Simulation summary

formula  space group  case  functional  remark  result
bare Ru(0001)  -  reaction Ta(NMe2)5 → C10H29N5Ta* + H* (by C-H scission; Ta(NMe2)5 = pentakis(dimethylamido)tantalum) at a full inhibitor layer of (dimethylamino)trimethylsilane (bound by SiMe3(NMe2) → SiC5H14N* + ½ H2; 1.9 per nm²), less one molecule per cell,, 1.57 nm² cell, gas at 10 Pa  transition-state theory on rev-vdW-DF2//r2SCAN+rVV10  not checked against measurements; with estimated vibrations  Arrhenius parameter E_a for the rate constant from the adsorbed state at 250 °C 0.59 eV; log10 of the surface reaction rate constant relative to the adsorbed state, k in s⁻¹, T = 250 °C 3.9; log10(k_rev/s⁻¹) at 250 °C 3.5; log10 of the reaction probability per impingement at T = 250 °C -5.6
Si3Ge (space group P-4m2) in which B replaces 1.56% of the Ge atoms (1.9×10²⁰ cm⁻³)  -  periodically doped ordered alloy, neutral impurities, r2SCAN cell parameters from before doping, excluding SOC  LAK on r2SCAN geometries  the same calculation in HSE06 missed its lab check  hole effective mass from the plasma frequency 0.332 m₀; Drude plasma frequency 0.885 eV
HfSiO4 (amorphous)  -  reaction Si-O + H2 → Si-H + H-O of one molecule with one Si-O bond, one bond chosen for product stability, 1.6 Å long, coordination 4 O at the attacked Si and 2 Si at the leaving O, angle at that O 130°  r2SCAN+rVV10  this method missed its lab check on reaction energies; a learned potential made the glass; the search is unsure in glasses with a metal; the attacked bond doesn't fully break  reaction free energy (25 °C, 1 bar of each gas) 0.77 eV; reaction free energy (400 °C, 1 bar of each gas) 1.27 eV; reaction free energy (900 °C, 1 bar of each gas) 1.94 eV
α-moly disilicide  I4/mmm, no. 139  -  r2SCAN+rVV10  -  relaxed volume difference with respect to the rev-vdW-DF2 value -1.9 %